## HfLa<sub>2</sub>SrO<sub>6</sub> (R-3)
LAK results
formation energy: -3.70 eV per atom

## CsRbOsO4 (I-4)
DFT-HSE06 results
formation energy: -1.28 eV per atom

## MoHf<sub>4</sub>C<sub>2</sub>N<sub>3</sub> (I4mm)
DFT-PBEsol results
formation energy: -1.32 eV per atom

## SrBa<sub>2</sub>Ag<sub>3</sub>AsSb<sub>2</sub> (Amm2)
PET-OMat-S (machine-learned potential) results
formation energy: -0.65 eV per atom